{"compound": "ZrP₂O₆F₂", "space_group": "No. 164", "system": "+3% (0001) biaxial strain", "method": "HSE06+D3(BJ)", "lowest zone-centre optic mode frequency (negative when imaginary) [cm-1]": 73.38}
{"compound": "CdCu4", "space_group": "I4/m", "method": "PET-OMAD-S (machine-learned potential)", "lowest zone-centre optic mode frequency (negative when imaginary) [cm-1]": 118.9}
{"compound": "BiSn₂Be₂Sb₃", "space_group": "No. 5", "method": "MACE-MPA-0 (machine-learned potential)", "lowest zone-centre optic mode frequency (negative when imaginary) [cm-1]": 53.04}
{"compound": "Hg₃MgTe₄", "space_group": "No. 215", "method": "SG4", "lowest zone-centre optic mode frequency (negative when imaginary) [cm-1]": 16.52}
{"compound": "SnGeSi", "space_group": "Imm2", "method": "DFT-r2SCAN", "lowest zone-centre optic mode frequency (negative when imaginary) [cm-1]": 56.29}
{"compound": "SbS₂", "space_group": "No. 12", "system": "(001) biaxial strain, ε_∥ = +1%, ε_⊥ = 0", "method": "PET-MAD-S 1.6+D3(BJ) (machine-learned potential)", "lowest zone-centre optic mode frequency (negative when imaginary) [cm-1]": 48.24}
{"compound": "Pd₂ScZn₂", "space_group": "No. 12", "system": "fixed Mg₂ScPd₂ cell", "method": "DFT-r2SCAN", "lowest zone-centre optic mode frequency (negative when imaginary) [cm-1]": 41.13}
{"compound": "rhombohedral WS₂", "system": "sheared by +1.2% between the [11-20] and [1-100] axes", "method": "rVV10", "lowest zone-centre optic mode frequency (negative when imaginary) [cm-1]": 279.3}
{"compound": "NbTaAl", "space_group": "Imma", "method": "PET-OMat-S (machine-learned potential)", "lowest zone-centre optic mode frequency (negative when imaginary) [cm-1]": 48.14}
{"compound": "NiSbO₂", "space_group": "No. 20", "system": "+3% [100] uniaxial strain", "method": "DFT-r2SCAN", "lowest zone-centre optic mode frequency (negative when imaginary) [cm-1]": 43.13}
{"compound": "InLuK₂O₄", "space_group": "No. 10", "method": "SevenNet-0 (machine-learned potential)", "lowest zone-centre optic mode frequency (negative when imaginary) [cm-1]": 94.95}
{"compound": "cubic perovskite FeBaO₃", "system": "P = 3 GPa", "method": "DFT-r2SCAN", "lowest zone-centre optic mode frequency (negative when imaginary) [cm-1]": 125.3}